First-principles data

We ran RPBE on r2SCAN geometries on one impact of a neutral 50 eV Ar atom on HfO2(-111) (monoclinic, fluorinated, 18.3 F/nm²) (incident along the normal, aimed at a point 0.1 Å from the highest Hf atom, on a line that passes 0.54 Å from F 1.8 Å above the top and 0.10 Å from Hf at the top, slab at 0 K) (remark: not checked against measurements; one trajectory, not a mean) and found that its lasting energy change (of the relaxed slab and whatever left it, at rest, over the untouched slab and the free projectile) is 7.28 eV. We ran harmonic transition-state theory on r2SCAN+rVV10//rev-vdW-DF2 on the reaction Hf(N(CH3)2)3(Cp)* + H* → Hf(N(CH3)2)3* + CpH* on Hf/N-terminated HfN(100) (remark: the same calculation in rev-vdW-DF2 missed its lab check on barriers; the path may rise further; only an estimate, as no saddle converged) and found that its log10 of the forward rate constant in s⁻¹ (200 °C, per site at unit coverages) is -17.4, its log10 of the forward rate constant in s⁻¹ (300 °C, per site at unit coverages) is -12.4, its log10 of the forward rate constant in s⁻¹ (400 °C, per site at unit coverages) is -8.9 and its log10 of the backward rate constant in s⁻¹ (300 °C, per site at unit coverages) is -17.2. We ran harmonic transition-state theory on RPBE//rev-vdW-DF2 on Co(CO)4* dissociation to Co(CO)3* and CO* on the Si-terminated CoSi2(111) surface at a precoverage of 8.1 Cl nm⁻² (1.12 nm² cell) (remark: the surface itself rearranges; may be too fast, as any rise to the separated fragments isn't counted) and found that its log10 of the reaction probability per collision from the gas (300 °C, if the layer doesn't block it) is -17.1. When an O atom (bonded to 2 In and 2 Zn; 3.05 Å from the defect) at an O vacancy (charge +2; the missing O was bonded to 4 Zn; nearest metals Zn at 2.2 Å, Zn at 2.4 Å, Zn at 2.5 Å, Zn at 2.8 Å and Zn at 3.5 Å) in amorphous In-Zn-O with In:Zn = 1:3 is calculated with LAK on r2SCAN geometries (remark: such values missed their lab check; a learned potential made the glass), the quadrupole coupling C_Q of ¹⁷O is 2.70 MHz. We ran RPBE on rescaled rev-vdW-DF2 geometries on diffusion of O toward the bulk at the stepped Rh(211) surface (the most weakly bound atom of an adsorbed layer of 9.9 O atoms/nm² (7 per cell), with the others left on the surface, from its most stable site on the surface to that up to 2.15 Å deep) (remark: not checked against measurements; the saddle leads to a state with another adatom moved) and found that its overall barrier (without zero-point energy) is 1.38 eV. When the aqueous cleavage of the Si-N bond of Si(NH2)F2-N(SiH3)2 (a cluster model of silicon nitride) by H2PO4⁻ (3 further explicit waters, etchant at 1 mol/L, associative path) is calculated with PBE0-D3(BJ)/SMD//B3LYP-D4 (remark: this method missed its lab check; the change with temperature is unreliable; rough, as its top isn't a saddle; ωB97M-V's Si-N barriers are far below those from measured etch rates), the log10 of the Eyring rate per bond in s⁻¹ (80 °C, 1 mol/L of etchant) is 6.9 and the log10 of the Eyring rate per bond in s⁻¹ (160 °C, 1 mol/L of etchant) is 6.2. We ran PBE0-D3(BJ)//ωB97X-D3(BJ) on the gas-phase dissociative ionization e⁻ + W(NtBu)2(NMe2) → W(NtBu)2 + NMe2⁺ (rearranged) + 2 e⁻ (remark: not checked against measurements) and found that its thermochemical threshold energy at 0 K is 9.78 eV. We ran PBEsol on HSE06 geometries on a Ge_Al-Si_Al pair in w-aluminum nitride (charge +1, spin 1/2, about Cs symmetry, nucleus: Al with 4 N at 1.88 to 1.90 Å, 3.13 Å from the atom with the most spin, mean of 2 alike) (remark: this charge is never the stable one; the isotropic part lacks core polarization) and found that its isotropic ²⁷Al hyperfine coupling a is -7.94 MHz and its axial ²⁷Al hyperfine coupling b (A∥ = a + 2b) is 0.37 MHz. We ran r2SCAN molecular dynamics on the recoil ejection of GeCl from the surface of Ge(111), with one Cl on each top Ge atom (kick along the outward normal to the group GeCl as a whole, which has 3 Ge-Ge bonds to the surface and whose Ge lies 2.16 Å below the highest atom, 1.25 nm² cell at 0 K, one trajectory after a recoil of 5.81 eV) and found that its kinetic energy of the GeCl along the normal (at 181.24 fs) is 0.97 eV, its kinetic energy of the GeCl along the normal (at 221.42 fs) is 0.77 eV and its kinetic energy of the GeCl along the normal (at 261.61 fs) is 0.64 eV. We ran r²SCAN on an O atom (bonded to 3 In and 1 Ga; 3.26 Å from the defect) at an O vacancy (charge +2; the missing O was bonded to 4 In; nearest metals In at 2.0 Å, In at 2.2 Å, In at 2.3 Å, In at 2.3 Å and Ga at 3.4 Å) in amorphous indium gallium zinc oxide with an atomic ratio of In:Ga:Zn = 10:1:1 (remark: not checked against measurements; a learned potential made the glass; without the cell's charged background, about 0.2 eV higher per unit of positive charge; with the core hole its sign may differ) and found that its initial-state O 1s binding-energy shift (relative to its element's mean in the defect-free film) is -0.20 eV and its initial-state O 1s binding-energy shift (relative to the same atom without the defect) is -0.08 eV. When a C atom (bonded to 1 C at 1.56 Å and 3 Si at 1.91 to 1.94 Å; 1.7 Å from the defect's centre; 6.3 Å into the 4H-SiC from the interface at the Si face (0001) of 4H-SiC) at a Si vacancy (charge +1; spin moment 1 μB; 5.8 Å into the 4H-SiC from the interface at the Si face (0001) of 4H-SiC) in a stack of SiO2 on the (0001) and (000-1) surfaces of 4H-SiC is calculated with PBEsol ΔSCF on HSE06 geometries (remark: atoms' shifts narrowly missed their lab check; one small model of the interface; atoms move off their sites), the initial-state part of the C 1s shift (relative to the same atom without the defect) is 1.08 eV and the final-state (screening) part of the C 1s shift (relative to the same atom without the defect) is -0.06 eV. We ran PBEsol ΔSCF on r2SCAN+rVV10 geometries on a C atom (in C2H5Zn; bonded to 2 H, C and Zn) of the adsorbed product of the step ZnEt2 → ZnEt* + Et* on bare Cu(110) (coverage 0.93 per nm²) (remark: its lab check passed, but had no case like this; the product may have lower forms) and found that its core-level C 1s binding energy (from the Fermi level, calibrated to one measured line) is 283.12 eV. When Si3H8(ads) → SiH3SiHSiH3(ads) + H(ads) on Si-terminated IrSi(011), axes b < a < c, at an F precoverage of 5.1 nm⁻² (1.57 nm² cell) is calculated with rev-vdW-DF2 (remark: not checked against measurements; an adsorbed state may be short-lived; it may split as it lands; a bond is so stretched that an adsorbate may be little more than its pieces), the reaction energy (each species adsorbed separately) is -1.92 eV. We ran r²SCAN on interstitial O near the interface of HfO2/SiO2 on Si(001) (model 2) (3.2 Å into the amorphous HfO2 from interface 3, the second interface of SiO2 with HfO2, bonded to 1 Hf + 1 Si at charge -2) (remark: one site in one model; shallow levels aren't counted; includes a wider rearrangement of the stack; the defect moves or rebonds away from this site) and found that its stable charge across the gap of Si is -2 e. We ran HSE06 on Ca_Al in GaAl3P4 in P-43m (an ordered alloy) (remark: not converged with the cell's size; not checked against measurements) and found that its transition level above valence band (0/-1) is 0.43 eV and its transition level below conduction band (0/-1) is 1.88 eV. We ran r²SCAN on ZrO2 (Pca2₁) (clamped to the polar phase's (101) plane at +1% biaxial strain, in its own lowest orientation) (remark: not checked against measurements) and found that its energy relative to the polar Pca21 film is -0.4 meV per formula unit. When one adsorbed Re atom on an Co(0001) substrate is calculated with RPBE (remark: the program warned about an electronic state), the energy in the hcp hollow less that in the fcc hollow is -0.257 eV. When the reaction HCl(g) → HCl(surface, split or whole) on α-quartz SiO2(10-10) with 7.6 vicinal silanols per nm², after adsorbing 3.1 HCl per nm² (1.31 nm² cell) is calculated with RPBE//r2SCAN+rVV10 (remark: not checked against measurements), the mean reaction energy (from zero up to this coverage) is 0.00 eV and the mean reaction energy (from 1.5 per nm² up to this coverage) is 0.02 eV. When Ge_Al in CuAu-ordered GaAlAs2 in P-4m2 (an ordered alloy) is calculated with DD-RSH-CAM (remark: a lower state may be missing; a charge may not be stable; this method missed its lab check), the transition level below conduction band (+1/0) is 0.19 eV and the transition level below conduction band (0/-1) is 0.03 eV. We ran r2SCAN molecular dynamics on the recoil ejection of AlF from the surface of fluorinated α-Al2O3(0001), with 15.3 bridging F per nm², then modified (O replaced by 2 F: 2.2 per nm²) (kick along the outward normal to the group AlF as a whole, which has 4 Al-F bonds to the surface and whose Al lies 1.34 Å below the highest atom, 1.37 nm² cell at 0 K, one trajectory after a recoil of 13.36 eV) and found that its angle of its flight from the normal (as the AlF2 comes clear) is 18 degrees, its kinetic energy of its lateral motion (as the AlF2 comes clear) is 0.21 eV, its kinetic energy of its rotation and vibration (as the AlF2 comes clear) is 1.22 eV, its kinetic energy of the slab (as the AlF2 comes clear) is 1.07 eV and its largest displacement in the slab (as the AlF2 comes clear) is 1.45 Å. When the reaction Mo((CH3)3CN)2(N(CH3)2)2* → Mo((CH3)3CN)2(CH3NCH2)(N(CH3)2)* + H* on Si-terminated tetragonal MoSi2(112) precovered with 4.8 H per nm² (1.65 nm² cell) is calculated with rev-vdW-DF2 (remark: this method missed its lab check on clean surfaces' barriers; the barrier may be far too high, as the path may not begin at the reactant's lowest pose; the surface itself rearranges; the layer rearranges into a higher form than its reference, and a lower one may exist), the activation barrier from the adsorbed reactant is 1.07 eV, the energy of the transition state relative to the gas-phase reactant is -1.78 eV and the energy of the transition state less that on the clean surface, both relative to the gas is -0.06 eV. When SiC (silicon carbide) in F-43m (under a constant hydrostatic tension of 2 GPa, in tension along [100], other stresses relaxed, stress and strain counted from the hydrostatic state) is calculated with r²SCAN, the true tensile stress (at 1% tensile strain) is 3.52 GPa, the true tensile stress (at 2.5% tensile strain) is 8.95 GPa, the true tensile stress (at 5% tensile strain) is 18.3 GPa, the true tensile stress (at 7.5% tensile strain) is 27.9 GPa, the true tensile stress (at 10% tensile strain) is 37.4 GPa and the true tensile stress (at 12.5% tensile strain) is 46.7 GPa. When v_Sr in antiferrodistortive strontium titanate (net spin 1 μB at charge -1 and 0 μB at charge -2) is calculated with HSE06 (remark: one charge is never the lowest (negative U); depends on the cell's size; may include a distortion of the host itself; from an extrapolated curve; such barriers missed their lab check, and real ones can be far lower), the Marcus capture barrier (electron capture at charge -1) is 0.66 eV, the classical capture barrier from the configuration-coordinate curves (hole capture at charge -2) is 0.19 eV and the Marcus capture barrier (hole capture at charge -2) is 0.19 eV. When an O atom (bonded to 2 In and 2 Zn; 3.78 Å from the defect) at interstitial H (charge +1; as a hydroxyl; nearest metals Zn at 2.4 Å, Zn at 2.4 Å, Zn at 2.5 Å, Zn at 2.7 Å and In at 2.7 Å) in amorphous indium gallium zinc oxide with an atomic ratio of In:Ga:Zn = 1:1:4 is calculated with LAK on r2SCAN geometries (remark: such values missed their lab check; a learned potential made the glass), the quadrupole coupling C_Q of ¹⁷O is -2.71 MHz.